According to r2SCAN, the Cr3Al2Ge(01-12) surface (P-3m1) has a surface energy of 1.1 J/m².
At the r2SCAN level, the (331) surface of Fe2CoPd (Fm-3m) shows a surface energy of 2.0 J/m².